Calculated properties

[r²SCAN+rVV10] monoclinic Ca(N3)2·2H2O in P21/c: mh* (∥ b) = 1.9 m₀, hole effective mass at 5° from the a axis = 35 m₀, hole effective mass mh* at 5° from the (001) normal = 45 m₀
[r²SCAN] hexagonal calcia (CaO) in P63/mmc: in-plane (ab) hole effective mass = 3.1 m₀, c-axis hole effective mass = 0.41 m₀
[r²SCAN+rVV10] monoclinic Sr2ZnAsP in P21/m: mh* (∥ b) = 0.11 m₀, effective mass of holes at 8° to the c-axis = 0.76 m₀, valence-band hole effective mass at an angle of 8° to the reciprocal axis a* = 1.6 m₀
[r²SCAN] monoclinic Zn2TiF8 in C2/m: hole effective mass mh* at 5° from the (001) normal = 1.6 m₀, hole effective mass at 5° from the a axis = 4.6 m₀
[r²SCAN] monoclinic K2Na2IrO4 in P21/c: mh* (∥ b) = 27 m₀
[r²SCAN+U+rVV10] monoclinic Ba2VCl6 in P21/c: mh* (∥ b) = 39 m₀
[r²SCAN+rVV10] monoclinic Cs3AuHF in P21/m: mh* (∥ b) = 1.2 m₀, a-axis hole effective mass = 3.2 m₀, effective hole mass along the ab-plane normal = 34 m₀
[r²SCAN+U] tetragonal Ce2PuO4Se in P4/mmm: in-plane (ab) hole effective mass = 13 m₀, c-axis hole effective mass = 3.2 m₀
[r²SCAN] orthorhombic RaBeH4 in Ama2: a-axis hole effective mass = 1.1 m₀, mh* (∥ b) = 2.4 m₀, c-axis hole effective mass = 4.6 m₀
[r²SCAN+U] triclinic Li2AgNiCl6 in P1: effective mass of holes at 5° to the c-axis = 2.4 m₀, hole effective mass at 5° from the a axis = 6.8 m₀, effective mass of holes normal to the (010) plane = 25 m₀
[r²SCAN] monoclinic Na3PaNb2N6 in C2/m: hole effective mass mh* at 5° from the (001) normal = 1.0 m₀, mh* (∥ b) = 1.6 m₀, hole effective mass at 5° from the a axis = 2.1 m₀
[r²SCAN+rVV10] monoclinic K2HfSnS4 in P2/m: hole effective mass at 2° from the a axis = 0.18 m₀, mh* (∥ b) = 0.38 m₀, hole effective mass mh* at 2° from the (001) normal = 2.0 m₀
[r²SCAN] alpha-samarium(III) molybdate: hole effective mass at 11° from the a axis = 5.4 m₀, hole effective mass mh* at 11° from the (001) normal = 12 m₀, mh* (∥ b) = 31 m₀
[r²SCAN] tetragonal CmVO4 in I41/amd: in-plane (ab) hole effective mass = 20 m₀, c-axis hole effective mass = 5.2 m₀
[r²SCAN+rVV10] RbNaTlSb in R3m: in-plane (ab) hole effective mass = 0.52 m₀, c-axis hole effective mass = 1.3 m₀
[r²SCAN] Ac3ScRh2O9 in P-3m1: in-plane (ab) hole effective mass = 3.6 m₀, c-axis hole effective mass = 2.8 m₀
[r²SCAN] PdSO4 in P42/m: in-plane (ab) hole effective mass = 3.3 m₀, c-axis hole effective mass = 4.8 m₀
[r²SCAN+rVV10] orthorhombic RbAgPuSe3 in Cmcm: c-axis hole effective mass = 0.71 m₀, a-axis hole effective mass = 4.0 m₀
[r²SCAN+U] triclinic Li3Fe2TiO6 in P-1: hole effective mass mh* at 22° from the (001) normal = 38 m₀
[r²SCAN+rVV10] triclinic C8H5ClN4 in P-1: effective hole mass 16° away from the [110] direction = 0.80 m₀, hole effective mass at 29° from the a axis = 14 m₀
[r²SCAN] monoclinic CuNb(PO4)2 in P21/m: mh* (∥ b) = 1.7 m₀, a-axis hole effective mass = 6.7 m₀
[r²SCAN] orthorhombic LaMgB3O7 in Cmme: mh* (∥ b) = 2.8 m₀, a-axis hole effective mass = 4.8 m₀, c-axis hole effective mass = 12 m₀
[r²SCAN+rVV10] hexagonal Nd3CuSnSe7 in P63: in-plane (ab) hole effective mass = 0.70 m₀, c-axis hole effective mass = 3.5 m₀
[r²SCAN+rVV10] triclinic C22H32S4 in P-1: valence-band hole effective mass at an angle of 5° to the reciprocal axis a* = 0.74 m₀, hole effective mass at 5° from the b axis = 6.1 m₀
[r²SCAN+rVV10] monoclinic Cs3Y2BiSe6 in C2/m: hole effective mass at 2° from the a axis = 0.96 m₀, mh* (∥ b) = 0.98 m₀, hole effective mass mh* at 2° from the (001) normal = 7.8 m₀
[r²SCAN] trigonal KTl3(SeO3)2 in P-3m1: in-plane (ab) hole effective mass = 8.7 m₀, c-axis hole effective mass = 0.71 m₀
[r²SCAN] Ag3OsBr2F6 in C2/m: hole effective mass mh* at 10° from the (001) normal = 1.1 m₀, mh* (∥ b) = 1.4 m₀, hole effective mass at 10° from the a axis = 3.6 m₀
[r²SCAN] monoclinic AcGeF7 in P21/m: mh* (∥ b) = 1.5 m₀
[r²SCAN+rVV10] triclinic Mo3Te2Se7Br10 in P-1: hole effective mass at 18° from the a axis = 1.5 m₀, effective mass of holes at 15° to the c-axis = 3.7 m₀, effective mass of holes at 10° to the ac-plane normal = 26 m₀
[r²SCAN] orthorhombic rubidium stannate (Rb2SnO3) in Cmcm: c-axis hole effective mass = 2.8 m₀, mh* (∥ b) = 3.1 m₀
[r²SCAN] rhombohedral Fr2LiAl3F12 in R-3m: in-plane (ab) hole effective mass = 16 m₀, c-axis hole effective mass = 34 m₀
[r²SCAN] tetragonal Hf2TiNi4Sb4 in I-42m: in-plane (ab) hole effective mass = 0.43 m₀